Calculated properties

r2SCAN on r2SCAN+rVV10 geometries gives a surface O atom (bonded to Si, and to In of the adsorbate; 0.8 Å below the adsorbate-free surface's top heavy atom) beside reacted InMe3 (split into C2H6In (on O) and CH3 (on Si)) on amorphous SiO2 after drying, with 1.4 free OH/nm² and exposed, strained Si centers (coverage 0.69 per nm²) (remark: one small patch, and a learned potential made the glass; the surface is metastable, as it has a lower form; other products may be lower) a ground-state Bader charge of O of -1.48 e and a Q_Bader of O (final state, incl. core-hole charge) of -0.84 e.